First-principles data

Task: estimate the r²SCAN result for an In atom (bonded to 6 O; 2.28 Å from the defect) at an O vacancy (charge +2; the missing O was bonded to 1 In and 3 Zn; nearest metals Zn at 2.0 Å, Zn at 2.1 Å, In at 2.3 Å, Zn at 2.6 Å and In at 3.2 Å) in a-InGaZnO4 (remark: such values missed their lab check, which had only other elements; a learned potential made the glass).
Answer: ¹¹⁵In quadrupolar coupling constant C_Q 309 MHz and quadrupolar asymmetry 0.11